Cu3AsTe4 in I-42m by optB88-vdW -> density of states within about 0.2 eV of the Fermi level 0.391 states/eV per atom
Ba2MnTeO6 in P4/mmm by PBEsol -> lowest optical phonon at the zone centre (negative if imaginary) 92.31 cm⁻¹
C₆H₃I₃ in P2₁2₁2₁, no. 19, at 6 gigapascals by r2SCAN+D3(BJ) (remark: doubtful: two programs disagree under rVV10) -> mean electron mass 1.02 electron masses
L12 FePt3 in Pm-3m, +1.6% biaxial strain in the (001) plane by SevenNet-0 (machine-learned potential) (remark: not the ground state) -> energy relative to the unstrained cell 3.836 meV/atom, mean in-plane stress, positive in tension 2.600 GPa
MgYIr₄ in F-43m, no. 216 by r2SCAN -> energy of formation -0.6 eV per atom
NbAu₃ in Pmmn, no. 59 by PBEsol -> energy of formation -0.1 eV per atom
Ti₂NbMoCo₄Al₄ in Cm, no. 8 by r2SCAN -> energy of formation -0.3 eV per atom
anatase-type tin(IV) oxide in I4₁/amd, no. 141, constrained to the ZrO₂ lattice by HSE06@PBE -> computed smallest direct gap 3.244 eV [expt.: unstrained SnO2 (P42/mnm): band gap 3.6 eV (bulk)]